DFT results

| Formula | Space group | Case | Method | Remark | Result | measured |
|---|---|---|---|---|---|---|
| BiSbSe3 | Pnma | - | HSE06@PBE | - | calculated smallest direct gap 1.349 eV | - |
| (001)-oriented WNiO4 surface | P2/c | 4.9 Å slab | PBEsol+U | not the ground state; doubtful: it includes the strain energy of another functional's geometry | surface energy 1.36 J/m² | - |
| Ga2InP3 | Cmc2_1 | - | PBEsol+D3 | - | calculated band gap 1.07 eV | - |
| wurtzite AlAs | P6_3mc | - | LDA | - | calculated widest gap near the Fermi level 1.641 eV; calculated gap between filled and empty levels 1.641 eV | AlAs (zinc blende, F-43m): band gap 2.2 eV (300 K) |